| Formula | System | Method | Remark | Result |
|---|---|---|---|---|
| gas-phase dissociation GeCl3(OiPr) → GeCl2(OiPr) + Cl | - | ωB97M-V//ωB97X-D3(BJ) | not checked against measurements | bond cleavage energy at 0 K 3.87 eV |
| (0001) surface of cobalt with all fcc hollow sites occupied by hydrogen atoms | reaction HfCl4 → HfCl3* + Cl*, in-plane cell area 0.84 nm² | rev-vdW-DF2//r2SCAN+rVV10 | not checked against measurements | final-state energy with products adsorbed, relative to reactants at infinite separation 0.46 eV |
| hydroxylated monoclinic HfO2(-111), with 2.3 terminal OH and 2.3 bridging OH per nm² | surface Hf atom (bonded to 6 O, and to O of the adsorbate; 1.8 Å below the adsorbate-free surface's top heavy atom) beside intact adsorbed H2O2, coverage 0.76 per nm² | r2SCAN+rVV10 | - | smallest bond length d(Hf–O) 2.05 Å; largest bond length d(Hf–O) 2.24 Å; Hf–O(ads) bond length 2.30 Å |
| amorphous HfO2 on amorphous InGa3Zn2O8 | Hf atom (bonded to 5 O at 1.97 to 2.18 Å; 4.4 Å into the amorphous HfO2 from the interface) in a stack | PBEsol ΔSCF on HSE06 geometries | atoms' shifts narrowly missed their lab check; one small model of the interface; the frozen core made Hf's shifts 21% too large in test molecules | ΔBE(Hf 4f) vs. the amorphous HfO₂ interior mean -0.12 eV; Hf 4f binding-energy shift in the initial-state approximation, referenced to the mean line inside the amorphous HfO₂ layer -0.16 eV; Hf 4f binding-energy shift due to final-state effects (reference: average line inside the amorphous HfO₂ film) 0.04 eV |
| gaseous MoCpH(CO) | name: carbonyl(cyclopentadienyl)hydridomolybdenum | ωB97M-V//ωB97X-D3(BJ) | - | change in cation energy upon geometry optimization from the neutral structure -0.24 eV |
| 4H-SiC(0001), with one H on each top Si atom, after adsorbing 4.1 HF per nm² | 0.98 nm² slab cell | r2SCAN+rVV10 | a rebuilt layer, which a real surface needn't reach; from a provisional projection; on the hexagonally stacked one of this polytype's two terraces | bond-averaged H-Si ICOHP for added H atoms with Si coordination number 1 -6.25 eV; ⟨ICOBI⟩(H–Si), added H, CN_Si = 1 0.85 |
| amorphous In-Ga-Zn oxide (In:Ga:Zn = 2:2:1) | Ga atom (bonded to 4 O at 1.82 to 1.84 Å), defect-free, quenched sample 4 | LAK on r2SCAN geometries | such values missed their lab check; a learned potential made the glass | gallium-71 quadrupolar coupling C_Q -15.3 MHz |
| SnF4(001) | reaction SnCl3* + F* + SiCl4(g) → SnCl4* + SiFCl3(g) at a top Sn atom (originally bonded to 6 F), 1.65 nm² cell | ωB97M-V//r2SCAN+rVV10 | not checked against measurements; a state may be metastable | ligand uptake energy (negative = exothermic) -0.13 eV |
| vacuum-separated Hf₀.₅Zr₀.₅O₂ (011) slab containing 5 cation layers and constructed from the monoclinic structure (space group P21/c) | bare, with alternating planes of hafnium and zirconium | HSE06 on r2SCAN+rVV10 geometries | this method missed its lab check; the k-mesh can miss a band edge | E_vac − E_VBM(bulk) on the side with the higher vacuum level 7.42 eV; bulk-referenced ionization potential on the side with the lower vacuum level 7.01 eV |
| H-covered InN(0001) | reaction Mg(C5H5)2(g) + H* → MgC5H5* + C5H6(g) (exchange with a surface group; the molecule's C atom bonds to the surface group's H atom, and the rest of the molecule stays on the surface) at a surface In atom, H on three top atoms in four, 1.30 nm² cell | rev-vdW-DF2//r2SCAN+rVV10 | not checked against measurements | activation barrier from an intermediate 1.10 eV; relative energy of the transition state (zero = separated reactants) 0.12 eV; E_a,rev (from an intermediate) 0.73 eV; E_a,overall incl. desorption (largest energy increase from any state to a later one) 1.10 eV |
| elementary step CH₃NCCH₂* + O* → CH₃NCCH* + OH* on Ru(101̄1) | - | harmonic transition-state theory on rev-vdW-DF2 | this method missed its lab check on barriers | log10 of the forward reaction rate per site in s⁻¹ at unit coverages and 200 °C -1.5; log10 of the forward reaction rate per site in s⁻¹ at unit coverages and 300 °C 1.1; log10 of the forward reaction rate per site in s⁻¹ at unit coverages and 400 °C 2.9; base-10 logarithm of the per-site reverse rate constant in s⁻¹ at 300 °C and unit coverages 2.6 |
| clean InP(110) slab | reaction AsH3(g) → AsH2* + H* (dissociative adsorption; AsH2 goes to the In atom and H to the P atom) at two top atoms that surface each other across a trough (bare In and bare P), A_cell = 1.47 nm² | transition-state theory on rev-vdW-DF2//r2SCAN+rVV10 | r2SCAN+rVV10 missed its lab check on barriers | log10 reaction rate (s⁻¹ per free site, from the gas, 1 Torr, 400 °C) 4.6; log10 reaction rate (s⁻¹ per free site, from the gas, 1 Torr, 550 °C) 4.3; log10 reaction rate (s⁻¹ per free site, from the gas, 1 Torr, 700 °C) 4.1; base-10 logarithm of the forward reaction rate constant (s⁻¹) from the adsorbed complex at 400 °C 10.7; base-10 logarithm of the forward reaction rate constant (s⁻¹) from the adsorbed complex at 550 °C 11.0; base-10 logarithm of the forward reaction rate constant (s⁻¹) from the adsorbed complex at 700 °C 11.2 |
| amorphous 1:4:1 indium-gallium-zinc oxide | In atom (bonded to 6 O; 3.10 Å from the defect) at interstitial H (charge -1; as a hydroxyl; nearest metals Ga at 2.4 Å, Ga at 2.5 Å, Ga at 2.9 Å, In at 3.1 Å and Ga at 3.3 Å) | r2SCAN | such values missed their lab check, which had only other elements; a learned potential made the glass; metals trap two of the electrons, and in HSE06 such forms are almost never as stable as charge +1 | indium-115 quadrupolar coupling C_Q 204 MHz; quadrupolar asymmetry parameter η_Q 0.61 |
| amorphous 1:2:1 indium-gallium-zinc oxide | O atom (bonded to 2 Ga and 1 Zn; 2.54 Å from the defect) at an O vacancy holding one H (charge +1; as H on metal; the missing O was bonded to 3 Ga; nearest metals Ga at 1.9 Å, Ga at 2.3 Å, Ga at 2.3 Å, Zn at 2.5 Å and Ga at 3.4 Å) | r2SCAN | such values missed their lab check; a learned potential made the glass | ¹⁷O quadrupole coupling C_Q (eQV_zz/h) 5.23 MHz; quadrupolar asymmetry parameter η_Q 0.16 |
| CsCl-type NiAl | S on the Ni site | r2SCAN | not checked against measurements | defect relaxation volume 6.8 Å^3; dE_f/dε for biaxial strain in the (001) plane, tension positive -54 meV/%; dE_f/dε (uniaxial stress ∥ [100], tensile ε > 0) -17 meV/% |
| Sr-doped polar orthorhombic Hf₀.₅Zr₀.₅O₂ (Pca2₁) with Sr on 6.25% of cation sites and charge-compensating vacancies on 3.12% of O sites | Hf₁₅Zr₁₅Sr₂O₆₂ SQS (one configuration), (111) film, in-plane strain +2% biaxial, single domain, long axis labelled 1, polarization axis labelled 3 with its sense taken from the fluorite parent | LDA | not checked against measurements | effective piezoelectric coefficient d33,f of a clamped film along the film normal 8.23 pm/V |
| reaction cyclo[CH(Si)CHCHCHCH]* → (Cp)* + Si* on Ni-terminated δ-Ni2Si(100) (axes b < a < c) | - | rev-vdW-DF2 | - | d(Si–C) at the transition state for the bond being cleaved 2.94 Å; imaginary frequency of the transition state (magnitude, rigid slab) 39 cm^-1; Bader charge on the adsorbate in the transition state (net) -0.02 e; change in forward activation energy on including zero-point energy -0.04 eV |
| gaseous AuH | name: gold monohydride | ωB97X-D3(BJ) | - | net atomic charge of gold in the Hirshfeld scheme 0.05 e; net atomic charge of hydrogen in the Hirshfeld scheme -0.05 e |
| Ca/Mo co-doped tetragonal HfO₂ (P42/nmc) with 6.25% Ca and 6.25% Mo on the cation sites | zero pressure, one Hf₂₈Ca₂Mo₂O₆₄ SQS | PBEsol | the same calculation in r2SCAN+rVV10 missed its lab check; the tetragonal cell is distorted, and is tetragonal only on average; the cell is held, and may deform if free | one third of the trace of the static dielectric tensor at fixed strain 32.7; smallest principal component of the clamped static dielectric tensor 24.7; ε_2^S (static, ε_1^S ≤ ε_2^S ≤ ε_3^S, principal values) 31.8; highest principal static relative permittivity at constant strain 41.7 |
| gas-phase dissociation GeMe2(NH2) → GeMe2 + NH2 | - | B2GP-PLYP-D3(BJ)//ωB97X-D3(BJ) | not checked against measurements; a structure keeps a stray imaginary mode | bond cleavage energy at 0 K 2.55 eV |
| T-phase (P42/nmc) ZrO₂ (110) film with 4 layers of metal ions and vacuum on both sides | each surface loses 2 O per 26 Å² cell and gains 2 F per O lost, hkl referred to a 3.6 × 3.6 × 5.2 Å cell | LDA on r2SCAN+rVV10 geometries | not checked against measurements | polymorph energy of the bulk from which the slab was cut, measured from the monoclinic (P21/c) bulk 54.7 meV per cation |
| amorphous In-Ga oxide (In:Ga = 1:2) | Ga atom (bonded to 5 O; 3.75 Å from the defect) at an O vacancy (charge +2; the missing O was bonded to 1 In and 2 Ga; nearest metals Ga at 1.7 Å, Ga at 1.9 Å, In at 2.2 Å, In at 3.2 Å and Ga at 3.5 Å) | LAK on r2SCAN geometries | such values missed their lab check; a learned potential made the glass | gallium-71 quadrupolar coupling C_Q 15.0 MHz |
| clean (2×2)-reconstructed GaN(0001) with gallium adatoms | reaction NH3(g) → NH2* + H* (dissociative adsorption; NH2 goes to the Ga rest atom and H to the Ga adatom) at an adatom and the nearest rest atom (bare Ga and bare Ga), in-plane supercell area 1.05 nm² | HSE06-D3(BJ)//r2SCAN+rVV10 | r2SCAN+rVV10 missed its lab check on barriers | E_a (relative to the adsorbed state) 1.32 eV; relative energy of the transition state (zero = separated reactants) -0.55 eV; reverse activation barrier E_a(rev) 0.80 eV |
| hexagonal BN | H interstitial complexed with a N vacancy, at the measured lattice, charge +1, spin 1/2, about Cs symmetry, nucleus: B with 2 N at 1.39 to 1.40 Å, with the most spin, mean of 2 alike | HSE06 | this charge is never the stable one; in a test radical the isotropic part was over 25% off the all-electron value | A(¹¹B) principal value (smallest in magnitude) 130 MHz; ¹¹B principal hyperfine component A_2 (intermediate in magnitude) 132 MHz; ¹¹B hyperfine tensor eigenvalue of largest magnitude 184 MHz; core-polarization correction to the ¹¹B Fermi-contact hyperfine coupling -19.1 MHz |